PBEsol on r²SCAN geometries gives a-SiOₓ with x = 1.5 and one extra Li atom (charge state +1, EF at midgap, averaged over the lowest-energy site of each cell) (remark: not checked against measurements; the glass is a bond-switching model) a dissolution energy relative to bulk Li of -0.98 eV and an insertion energy relative to an isolated Li atom of -2.66 eV.

DFT (r2SCAN) gives Al at the Σ5 (001) twist grain boundary in fcc Ir (substituting on the most open Ir site, one solute atom per 0.74 nm²) (remark: this method missed its lab check) an E_seg vs. substitutional solute in bulk Ir (E_seg < 0: segregation favored) of -0.04 eV.

DFT (r2SCAN) gives an O atom (bonded to 4 Zn; 3.77 Å from the defect) at interstitial H (charge -1; as H on metal; nearest metals Zn at 1.7 Å, Zn at 1.8 Å, In at 2.7 Å, Zn at 2.7 Å and Zn at 2.9 Å) in a-In-Zn-O (cation ratio In:Zn = 1:3) (remark: not checked against measurements; a learned potential made the glass; usually not the lowest form at this charge; without the cell's charged background, about 0.2 eV higher per unit of positive charge; with the core hole its sign may differ) an O 1s binding energy shift in the initial-state approximation, relative to the O mean in the pristine film of -0.64 eV and an O 1s binding energy shift without final-state effects, relative to the same atom in the absence of the defect of 0.05 eV.

ωB97M-V//ωB97X-D3(BJ) predicts that the gas-phase dissociative ionization e⁻ + TaF2(NH2) → TaF(NH2) + F⁺ + 2 e⁻ (remark: not checked against measurements; a ground state's spin is unsure) has a thermodynamic threshold (T = 0 K) of 23.95 eV.

r²SCAN+rVV10 predicts that a Si atom (bonded to 2 H and 2 C) of gaseous dimethylsilane (SiH2Me2) (molecule in isolation) has a Si-H bond distance of 1.49 Å and a Si-C bond distance of 1.87 Å.

transition-state theory on r²SCAN+rVV10 predicts that bis(dimethylamino)dimethylsilane adsorbed on methyl-functionalized amorphous SiO₂ (model of SiOCH) with 2.8 Si-CH₃/nm² and 1.4 OH/nm² (1.45 nm² of surface per supercell) (remark: not checked against measurements; one patch of a glass that a learned potential made; the slab may have a lower form) has an Arrhenius Ea for molecular desorption at 250 °C of 0.82 eV, a log10 of the pre-exponential factor for molecular desorption in s⁻¹ at 250 °C of 18.3, a log10(k_des/s⁻¹) for molecular desorption at 150 °C of 8.5, a log10(k_des/s⁻¹) for molecular desorption at 250 °C of 10.4, a log10(k_des/s⁻¹) for molecular desorption at 350 °C of 11.6 and a log10(k_des/s⁻¹) for molecular desorption at 450 °C of 12.5.

rev-vdW-DF2//r²SCAN+rVV10 predicts that the reaction GaH(g) + H* → GaH2* (insertion in a surface bond) at a surface Al atom on AlN (0001) face covered with adsorbed hydrogen (75% H coverage of the top-layer atoms, lateral cell area 1.00 nm²) (remark: not checked against measurements) has an adsorption energy before reaction (negative if bound) of -2.52 eV and a reaction energy from separated reactants to product of -2.51 eV.

LAK on r²SCAN geometries gives an O atom (bonded to 1 Ga and 3 Zn; 3.15 Å from the defect) at interstitial H (charge -1; as H on metal; nearest metals Zn at 1.7 Å, Zn at 1.7 Å, Zn at 2.8 Å, Ga at 2.8 Å and Zn at 3.1 Å) in a-Ga-Zn-O (cation ratio Ga:Zn = 1:2) (remark: such values missed their lab check; a learned potential made the glass; usually not the lowest form at this charge; the sign means little, as η is near 1) a ¹⁷O quadrupolar coupling constant C_Q of 2.65 MHz.

r²SCAN on HSE06 geometries gives Pt on a lattice site (Pt(Si)) in elemental silicon (Si) (charge +1, spin 1/2, about C3v symmetry, nucleus: Pt with 4 Si at 2.36 to 2.37 Å, part of the defect, 2.37 Å from the atom with the most spin) a Voronoi atomic spin population ρ of 0.189 electrons.

DFT (r2SCAN) gives Mo (Im-3m) (in uniaxial strain normal to (111), lateral lattice held) a P-wave modulus M at small strain of 405 GPa.

scalar-relativistic PBE0 gives the Sc–Pd pair (neutral atoms, isolated) (lowest state found, referenced to the free atoms) (remark: not checked against measurements) an interaction energy ΔE_int at 0.25 Å of 9968.9 eV, an interaction energy ΔE_int at 0.3 Å of 6624.0 eV, an interaction energy ΔE_int at 0.35 Å of 4444.2 eV, an interaction energy ΔE_int at 0.4 Å of 3105.4 eV, an interaction energy ΔE_int at 0.45 Å of 2239.3 eV and an interaction energy ΔE_int at 0.5 Å of 1653.7 eV.

r²SCAN + T-matrix and Boltzmann transport predicts that Fe at the Ga position (Fe(Ga)) in beta-gallia (octahedral Ga site, neutral, 5 unpaired electrons, 1e20 defects/cm³, 300 K, relaxation-time approximation) (remark: this method missed its lab check; leaves out scattering by the defect's spin or reorientation; the change in the bonds probably reaches beyond the atoms calculated) has a phonon frequency at 50% cumulative lattice thermal conductivity of 2.3 THz and a phonon mean free path at 50% cumulative thermal conductivity of 77 nm.

optB88-vdW//rev-vdW-DF2 predicts that CCC(ads) → C2(ads) + C(ads) on Rh(111) (remark: not checked against measurements) has a ΔE_rxn (species adsorbed separately) of -0.19 eV.

harmonic transition-state theory on RPBE//rev-vdW-DF2 gives the Mo(PF₃)_ads → Mo_ads + PF₃_ads step on the Si-terminated Mo₃Si(110) surface (remark: no saddle was found on the path) a log10 k_fwd (s⁻¹) at 200 °C of 3.8, a log10 k_fwd (s⁻¹) at 300 °C of 5.8, a log10 k_fwd (s⁻¹) at 400 °C of 7.2 and a log10 of the reverse rate constant in s⁻¹ at 300 °C, per site at unit coverages of 6.6.

DFT (r2SCAN) gives Sc on Zn's site at the I2 stacking fault on (0001) in ZnO (P63mc) (charge +1) a QTAIM charge of Sc in the site adjacent to the fault plane of 2.02 e, a nearest-neighbor distance of Sc on the site nearest the fault plane of 1.988 Å, a Bader charge on Sc in the bulk-like region far from the fault of 2.03 e and a Sc nearest-neighbour distance far from the fault plane of 1.988 Å.

HSE06 on r²SCAN geometries gives an O atom (neighbours Ga at 1.91 Å (which has 4 O), Zn at 1.92 Å (4 O), Ga at 1.94 Å (4 O), Zn at 2.43 Å (4 O); 2.71 Å from the defect) at an O vacancy (charge +2; the missing O was bonded to 2 In and 2 Zn; nearest metals In at 2.0 Å, Zn at 2.2 Å, Zn at 2.3 Å, Ga at 3.4 Å and Ga at 3.8 Å) in underdense amorphous InGaZnO₄ of density 5.24 g/cm³ (remark: such values missed their lab check; a learned potential made the glass; includes a lasting rearrangement of the glass) a ¹⁷O quadrupolar coupling constant C_Q of 3.99 MHz and a quadrupolar asymmetry of 0.06.